Computed values

| formula | space group | case | method | average outward displacement of the defect's nearest neighbors [Å] | maximum atomic displacement in the host lattice [Å] |
|---|---|---|---|---|---|
| orthorhombic Al4AuPdBa2 | Amm2, No. 38 | neutral vacant Au site, periodic cell with 32 atoms | r2SCAN | -0.016 | 0.215 |